Compound	Space group	Method	Remark	Magnetic moment [μB/atom]
W4Mo5Se6S36	#143	HSE06+D3	-	0.00
CuZrTaS5	#36	r2SCAN	-	0.00
CoZn	#51	PBEsol	-	0.00
Ba2CeYTi2N6	#4	r2SCAN	the magnetic order is undecided	0.08
ScNb2AlB4	#194	r2SCAN	-	0.00
Y3Bi13O24	#146	r2SCAN	-	0.00
Pt3AsTe2	#63	r2SCAN	-	0.00
ZnSnF6	#148	r2SCAN+rVV10	-	0.00
Li24V8O31(O2)	#8	r2SCAN	-	0.00
YPd2Al3	#191	r2SCAN	-	0.00
GaAl2Se3	#12	r2SCAN+D4	-	0.00
Ti2BiN	#63	r2SCAN	-	0.00
Y2Zr3CN4	#160	r2SCAN	-	0.00
Sc12Sb4N11	#164	r2SCAN	-	0.00
HfNb3Ge4Sb3Te	#99	r2SCAN	-	0.00
Mn2FeOs5	Amm2	r2SCAN	-	0.15